Calculated properties

C24H16S2 (P21/c, monoclinic), pressurized to 1 GPa | LDA | reciprocal of the direction-averaged inverse hole effective mass 2.208 m₀